gaseous MoMe2, name: dimethylmolybdenum; binary-encounter-Bethe (BEB) theory on Hartree-Fock orbitals with an ωB97M-V threshold (remark: not checked against measurements; Hartree-Fock's electronic state may differ from DFT's); ⟨σ$_{ion}$ v⟩ for Maxwellian electrons at kT_e = 2 eV 6.9e-16 m³/s; ⟨σ$_{ion}$ v⟩ for Maxwellian electrons at kT_e = 3 eV 4.2e-15 m³/s; ⟨σ$_{ion}$ v⟩ for Maxwellian electrons at kT_e = 5 eV 2.2e-14 m³/s; ⟨σ$_{ion}$ v⟩ for Maxwellian electrons at kT_e = 10 eV 9.8e-14 m³/s
gaseous HfHF, name: fluorohydridohafnium; binary-encounter-Bethe (BEB) theory on Hartree-Fock orbitals with an ωB97M-V threshold (remark: not checked against measurements; Hartree-Fock's electronic state may differ from DFT's; spin-contaminated); ⟨σ$_{ion}$ v⟩ for Maxwellian electrons at kT_e = 2 eV 8.9e-16 m³/s; ⟨σ$_{ion}$ v⟩ for Maxwellian electrons at kT_e = 3 eV 4.3e-15 m³/s; ⟨σ$_{ion}$ v⟩ for Maxwellian electrons at kT_e = 5 eV 1.8e-14 m³/s; ⟨σ$_{ion}$ v⟩ for Maxwellian electrons at kT_e = 10 eV 6.4e-14 m³/s
gaseous Co(acac)2, name: bis(acetylacetonato)cobalt; binary-encounter-Bethe (BEB) theory on Hartree-Fock orbitals with an ωB97M-V threshold (remark: not checked against measurements; its ionization threshold is unsure; Hartree-Fock's electronic state may differ from DFT's); ⟨σ$_{ion}$ v⟩ for Maxwellian electrons at kT_e = 2 eV 8e-16 m³/s; ⟨σ$_{ion}$ v⟩ for Maxwellian electrons at kT_e = 3 eV 5.4e-15 m³/s; ⟨σ$_{ion}$ v⟩ for Maxwellian electrons at kT_e = 5 eV 3.3e-14 m³/s; ⟨σ$_{ion}$ v⟩ for Maxwellian electrons at kT_e = 10 eV 1.8e-13 m³/s
gaseous AuMe(NH3), name: ammine(methyl)gold; binary-encounter-Bethe (BEB) theory on Hartree-Fock orbitals with an ωB97M-V threshold (remark: not checked against measurements; Hartree-Fock's electronic state may differ from DFT's); ⟨σ$_{ion}$ v⟩ for Maxwellian electrons at kT_e = 2 eV 5.4e-16 m³/s; ⟨σ$_{ion}$ v⟩ for Maxwellian electrons at kT_e = 3 eV 3.6e-15 m³/s; ⟨σ$_{ion}$ v⟩ for Maxwellian electrons at kT_e = 5 eV 2e-14 m³/s; ⟨σ$_{ion}$ v⟩ for Maxwellian electrons at kT_e = 10 eV 9.6e-14 m³/s